Calculations on the reaction O-H* + SiMe2Cl2 → O-SiMe2Cl* + HCl (SiMe2Cl2 = dichlorodimethylsilane) on a-SiO2 with a surface OH coverage of 4.1 per nm² (1.45 nm² cell, gas at 10 Pa) with transition-state theory on optB88-vdW//r2SCAN+rVV10 (remark: r2SCAN+rVV10 missed its lab check on sticking probabilities; one patch of a glass that a learned potential made; the adsorbed and transition states count from slightly different forms of the surface; the reference surface relaxed to a lower form; the slab has a lower form) yield a log10 of the site-normalised net rate (s⁻¹) at 150 °C, parallel reactions not considered of -3.7, a log10 of the site-normalised net rate (s⁻¹) at 250 °C, parallel reactions not considered of -3.1, a log10 of the site-normalised net rate (s⁻¹) at 350 °C, parallel reactions not considered of -2.8 and a log10 of the site-normalised net rate (s⁻¹) at 450 °C, parallel reactions not considered of -2.5.
With transition-state theory on rev-vdW-DF2//r2SCAN+rVV10, we obtain for the reaction Ru(C6H6)(chd) → Ru(C6H6)* + chd (Ru(C6H6)(chd) = (benzene)(1,3-cyclohexadiene)ruthenium) at a full inhibitor layer of acetic acid (bound by AcOH + NH2* → C2H3O2* + NH3; 4.3 per nm²) on a-Si3N4 surface bearing 4.3 NH2 groups and 4.3 NH groups per nm² (1.16 nm² cell, gas at 10 Pa) (remark: not checked against measurements; from a constrained structure, not a true saddle; its edge-sharing tetrahedra may be unusually reactive; one patch of a glass that a learned potential made; the constraint may raise the top; the slab has a lower form; the true top may be higher; with estimated vibrations) a log10 of the site-normalised net rate (s⁻¹) at 150 °C, parallel reactions not considered of -39.5, a log10 of the site-normalised net rate (s⁻¹) at 250 °C, parallel reactions not considered of -32.1 and a log10 of the site-normalised net rate (s⁻¹) at 350 °C, parallel reactions not considered of -27.1.
With transition-state theory on r2SCAN+rVV10, we obtain for the reaction [C5HF6O2]* + MoCl5 → Cl* + [C5HF6O2]MoCl4* at a full inhibitor layer of hexafluoroacetylacetone (enol) (bound by Hhfac + OH* → C5HO2F6* + H2O; 2.7 per nm²) on a-Al2O3 with a surface OH coverage of 7.2 per nm² (1.11 nm² cell, gas at 10 Pa) (remark: not checked against measurements; from a constrained structure, not a true saddle; one patch of a glass that a learned potential made; the final products' energy is unknown; the slab has a lower form; with estimated vibrations) a log10 of the site-normalised net rate (s⁻¹) at 250 °C, parallel reactions not considered of -32.7, a log10 of the site-normalised net rate (s⁻¹) at 400 °C, parallel reactions not considered of -26.0 and a log10 of the site-normalised net rate (s⁻¹) at 550 °C, parallel reactions not considered of -21.7.
Calculations on the reaction [C4H9S]* + HfCl4 → Cl* + [C4H9S]HfCl3 at a full inhibitor layer of butanethiol (bound by BuSH + OH* → C4H9S* + H2O; 3.3 per nm²) on a-HfO2 with a surface OH coverage of 6.7 per nm² (1.19 nm² cell, gas at 10 Pa) with transition-state theory on HSE06-D3(BJ)//r2SCAN+rVV10 (remark: not checked against measurements; from a constrained structure, not a true saddle; one patch of a glass that a learned potential made; the products lie above the transition state; with estimated vibrations) yield a log10 of the site-normalised net rate (s⁻¹) at 150 °C, parallel reactions not considered of -4.1, a log10 of the site-normalised net rate (s⁻¹) at 250 °C, parallel reactions not considered of 0.5 and a log10 of the site-normalised net rate (s⁻¹) at 350 °C, parallel reactions not considered of 2.5.
Calculations on the reaction H2 → H* + H* on W(110), with half a layer of O in threefold hollows (2×1) (1.13 nm² cell, gas at 10 Pa) with transition-state theory on optB88-vdW//r2SCAN+rVV10 (remark: r2SCAN+rVV10 missed its lab check on barriers; assumes that the H is carried off; the saddle may be that of another motion; with estimated vibrations) yield a log10 of the site-normalised net rate (s⁻¹) at 150 °C, parallel reactions not considered of 2.6, a log10 of the site-normalised net rate (s⁻¹) at 250 °C, parallel reactions not considered of 2.9, a log10 of the site-normalised net rate (s⁻¹) at 350 °C, parallel reactions not considered of 3.0 and a log10 of the site-normalised net rate (s⁻¹) at 450 °C, parallel reactions not considered of 3.2.
Calculations on the reaction Hf(MeCp)2Me(OMe) → Hf(MeCp)2(OMe)* + Me* (Hf(MeCp)2Me(OMe) = methoxo(methyl)bis(methylcyclopentadienyl)hafnium) at a full inhibitor layer of acetic acid (bound by AcOH → C2H3O2* + ½ H2; 7.6 per nm²), less one molecule per cell, on clean Ru(0001) (1.57 nm² cell, gas at 10 Pa) with transition-state theory on r2SCAN+rVV10 (remark: not checked against measurements; a surface atom is drawn up, over an unknown barrier; from a constrained structure, not a true saddle; the final products' energy is unknown; the inhibitors move aside, over an unknown barrier; with estimated vibrations) yield a log10 of the site-normalised net rate (s⁻¹) at 150 °C, parallel reactions not considered of -49.7, a log10 of the site-normalised net rate (s⁻¹) at 250 °C, parallel reactions not considered of -41.1 and a log10 of the site-normalised net rate (s⁻¹) at 350 °C, parallel reactions not considered of -35.2.
With transition-state theory on r2SCAN+rVV10, we obtain for the reaction [C5H7O2]* + Ru(EtCp)2 → EtCp* + [C5H7O2]Ru(EtCp)* (Ru(EtCp)2 = bis(ethylcyclopentadienyl)ruthenium) at a full inhibitor layer of acetylacetone (enol) (bound by Hacac → C5H7O2* + ½ H2; 3.4 per nm²) on pristine (100) surface of TiN (1.78 nm² cell, gas at 10 Pa) (remark: not checked against measurements; a structure isn't fully relaxed; a surface atom is drawn up, over an unknown barrier; from a constrained structure, not a true saddle; its electronic state is in doubt; the final products' energy is unknown; with estimated vibrations) a log10 of the site-normalised net rate (s⁻¹) at 150 °C, parallel reactions not considered of -87.1, a log10 of the site-normalised net rate (s⁻¹) at 250 °C, parallel reactions not considered of -70.6 and a log10 of the site-normalised net rate (s⁻¹) at 350 °C, parallel reactions not considered of -59.4.